At the r²SCAN level, an O atom (bonded to 1 In, 1 Ga and 1 Zn; 3.12 Å from the defect) at an O vacancy (charge 0; the missing O was bonded to 2 In, 1 Ga and 1 Zn; nearest metals Ga at 1.6 Å, Zn at 1.7 Å, In at 2.5 Å, In at 3.2 Å and Ga at 3.8 Å) in a-InGaZnO4 (low density, 5.24 g/cc) (remark: not checked against measurements; a learned potential made the glass; with the core hole its sign may differ) shows an initial-state ΔBE(O 1s) vs. the O mean in the defect-free film of 0.34 eV and an initial-state O 1s core-level binding energy shift relative to the same atom in the defect-free structure of 0.08 eV. At the HSE06-D3(BJ)//r2SCAN+rVV10 level, the reaction Ru(chd)(CO)2* + H2 → Ru(chd)(CO)2(H2) (which leaves the surface) on amorphous SiO2 with 4.1 OH per nm², carrying the product of Ru(chd)(CO)3 → Ru(chd)(CO)2* + CO (1.45 nm² cell) (remark: not checked against measurements; a higher saddle may lie on the way; one patch of a glass that a learned potential made; the precursor's own reaction is doubtful; the slab has a lower form) shows an Ea from the adsorbed state of 0.21 eV, a saddle-point energy relative to the isolated reactants of 0.18 eV and a largest barrier from any local minimum along the path of 0.25 eV.